DFT results

hybrid DFT (HSE06) predicts that the (10-10) surface of GdAuSn (space group P63mc) (12.1 Å film) has an average DOS within approximately ±0.2 eV of the Fermi level of 0.347 states/eV per atom, a DOS spin polarization near EF of 20.23 % and a largest on-site spin moment of 7.212 μB.